Computed values

[DFT-HSE06] interstitial-type H defect near the boundary of non-crystalline Al2O3 on non-crystalline Si3N4, 1.1 Å inside a-Si3N4 from interface 2, coordinated by 1 O (q = +1) or by 1 Al and 1 Si (q = -1) (remark: one site in one model; shallow levels aren't counted; its depth differs with its charge): stable charge state at the VBM of amorphous Si3N4 = 1 e, q(E_F = E_CBM), a-Si3N4 = -1 e